compound & space group & functional & result \\
\hline
NaCuHfSe3 & Pnma & the study of doping limits (r²SCAN, against HSE06's band edges) & p-type doping limit relative to the valence band maximum -0.64 eV; n-type doping limit below the CBM 0.31 eV \\
Cd$_4$Te$_2$SeS & No. 82 & the study of doping limits (r²SCAN, against HSE06's band edges) & p-type doping limit relative to the valence band maximum -0.15 eV; n-type doping limit below the CBM -0.71 eV \\
Zn$_4$GeS$_6$ & No. 122 & the study of doping limits (r²SCAN, against HSE06's band edges) & p-type doping limit relative to the valence band maximum 0.76 eV; n-type doping limit below the CBM 0.66 eV \\
Zr$_2$TeS$_3$ & No. 164 & the study of doping limits (r²SCAN+rVV10, against HSE06's band edges) & p-type doping limit relative to the valence band maximum 0.54 eV; n-type doping limit below the CBM -1.00 eV \\
Ga2SbAs & Pmc21 & the study of doping limits (r²SCAN, against HSE06's band edges) & p-type doping limit relative to the valence band maximum -1.08 eV; n-type doping limit below the CBM -0.44 eV \\
InScCu$_2$O$_4$ & No. 10 & the study of doping limits (r²SCAN, against HSE06's band edges) & p-type doping limit relative to the valence band maximum -0.29 eV \\
Cu$_2$AgPSe$_4$ & No. 82 & the study of doping limits (r²SCAN, against HSE06's band edges) & p-type doping limit relative to the valence band maximum -0.76 eV; n-type doping limit below the CBM 0.66 eV \\
AlMgRbP$_2$ & No. 13 & the study of doping limits (r²SCAN, against HSE06's band edges) & p-type doping limit relative to the valence band maximum 0.68 eV; n-type doping limit below the CBM 0.25 eV; lower of the n-type and p-type doping limits 0.25 eV \\
chalcopyrite ZnSnAs2 & I-42d & the study of doping limits (r²SCAN+rVV10, against HSE06's band edges) & p-type doping limit relative to the valence band maximum -0.28 eV; n-type doping limit below the CBM -0.28 eV \\
Ga$_2$TeSe & No. 160 & the study of doping limits (r²SCAN+rVV10, against HSE06's band edges) & p-type doping limit relative to the valence band maximum -0.93 eV \\
GaCsSe$_2$ & No. 15 & the study of doping limits (r²SCAN, against HSE06's band edges) & p-type doping limit relative to the valence band maximum -0.19 eV \\
Sn$_2$Cs$_2$O$_3$ & No. 199 & the study of doping limits (r²SCAN, against HSE06's band edges) & p-type doping limit relative to the valence band maximum -0.63 eV; n-type doping limit below the CBM 0.06 eV \\
Ruddlesden-Popper ZrBa$_2$O$_4$ & - & the study of doping limits (r²SCAN, against HSE06's band edges) & p-type doping limit relative to the valence band maximum 0.86 eV; n-type doping limit below the CBM -0.45 eV \\
Cu$_2$KPS$_4$ & No. 154 & the study of doping limits (r²SCAN, against HSE06's band edges) & p-type doping limit relative to the valence band maximum -0.08 eV; n-type doping limit below the CBM 1.54 eV \\
HoOI & P4/nmm & the study of doping limits (r²SCAN+rVV10, against HSE06's band edges) & p-type doping limit relative to the valence band maximum -0.24 eV; n-type doping limit below the CBM -0.38 eV \\
Al$_2$Ga$_2$ZnMgTe$_2$Se$_6$ & No. 5 & the study of doping limits (r²SCAN+rVV10, against HSE06's band edges) & p-type doping limit relative to the valence band maximum 0.90 eV; n-type doping limit below the CBM 0.95 eV; lower of the n-type and p-type doping limits 0.90 eV \\